Calculated properties

Cr₃Pd₇ (space group C2/m, #12), no spin by OFR2 (remark: doubtful: it includes the strain energy of another functional's geometry) → energy referenced to the state obtained from a ferromagnetic (FM) initial guess 539.6 meV per Cr atom
CrHfF₆ (space group I4/mmm, #139), no spin by r²SCAN → energy referenced to the state obtained from a ferromagnetic (FM) initial guess 2909 meV per Cr atom